Computed values

[DFT (r2SCAN)] MoSi2 (I4/mmm), Al on Mo's site: ΔV_rel, 225-site supercell = 3.5 Å3, nearest defect atom–Si distance = 2.65 Å, Bader charge of the Al defect atom = 2.01 e
[DFT (r2SCAN)] cubic In2O3, Fe_{In} defect, in its lowest form at each charge (remark: not checked against measurements): trace of the relaxation volume tensor for q = +2, E_F at the VBM = -9.2 Å3, ΔV_rel (q = +2, E_F = E_C) = 1.6 Å3